aminated monoclinic HfO2(001), with 3.8 bridging NH2 and 3.8 bridging OH per nm², then modified (added HF: 0.9 per nm²), recoil ejection of Hf(NH3) from the surface, 19.27 eV recoil of Hf(NH₃) as a whole along the outward surface normal, 5 Hf-O and 1 Hf-F bonds to the surface, Hf 2.72 Å below the highest atom, 1.06 nm² cell, 0 K, single trajectory, departing fragment = kicked atoms plus any ligands still attached, minus any atoms that broke away
functional: r²SCAN molecular dynamics
remark: may be off, as the trajectory didn't conserve energy well
normal kinetic energy of the departing fragment at 130.3 fs: 2.43 eV
normal kinetic energy of the departing fragment at 161.8 fs: 2.40 eV
normal kinetic energy of the departing fragment at 196.3 fs: 1.67 eV
normal kinetic energy of the departing fragment at 241.3 fs: 1.16 eV
normal kinetic energy of the departing fragment at 292.3 fs: 1.09 eV
normal kinetic energy of the departing fragment at 347.8 fs: 0.72 eV